DFT results

cubic Ni2GaO4 (space group Fd-3m, No. 227) / r²SCAN+U / average atomic basin volume of nickel from Bader analysis: 7.8 Å3 / average atomic basin volume of gallium from Bader analysis: 8.9 Å3 / average atomic basin volume of oxygen from Bader analysis: 11.2 Å3
LaFeGa4 (space group Cmcm) / r2SCAN / magnetic moment: 0.00 μB per atom
marcasite-type osmium ditelluride / r2SCAN / mh* (∥ a): 0.39 m_e / hole mass parallel to the c-axis: 0.59 m_e / hole mass along the b-axis: 0.95 m_e
trigonal CsScGeBr6 (space group P312, No. 149) / r²SCAN+rVV10 / occupation n_5p per Cs atom: 6.0 / VBM-referenced center of mass of the occupied Cs 5p partial DOS: -7.32 eV / occupation n_3d per Sc atom: 1.5 / occupation n_4s per Ge atom: 2.0 / VBM-referenced center of mass of the occupied Ge 4s partial DOS: -5.75 eV / occupation n_4p per Ge atom: 1.6
K2HfH6 (space group P-62m) / r2SCAN / in-plane (ab) hole effective mass: 3.3 m_e / hole mass parallel to the c-axis: 3.2 m_e
YFeAl2 (space group Cmcm) / r2SCAN / unscreened Drude plasma energy: 3.48 eV / lowest principal unscreened plasma frequency: 3.12 eV / lowest plasmon energy: 14.70 eV / fraction of incident sunlight absorbed by an opaque specimen: 45 % / visible light transmittance of a 10 nm film: 23 % / width of the hyperbolic frequency range: 0.00 eV
hexagonal CeZnTl (space group P6_3/mmc, No. 194) / r2SCAN / average Bader charge of Ce: 1.37 e / average Bader charge of Zn: -0.29 e / average Bader charge of Tl: -1.08 e
tetragonal LiGa(SeO3)2 (space group I-42d, No. 122) / r2SCAN / Se–O nearest-neighbor distance: 1.69 Å / Ga–O nearest-neighbor distance: 1.96 Å / Li–O nearest-neighbor distance: 1.98 Å
rhombohedral Bi4Te3Se3 (space group R3m, No. 160) / r²SCAN+rVV10 / electron effective mass m*: 0.21 m_e
orthorhombic K3Ba2F8 (space group Cmmm, No. 65) / r2SCAN / saturation magnetization: 0.047 T / electron spin polarisation at εF: -100 %
monoclinic Na2CaCeBr8 (space group P2/m, No. 10) / r²SCAN+rVV10 / valence-band hole effective mass at an angle of 7° to the reciprocal axis c*: 7.7 m_e / hole effective mass at 7° from the a axis: 13 m_e
rhombohedral Sr7Y6SF30 (space group R-3, No. 148) / r2SCAN / E_f: -4.33 eV/atom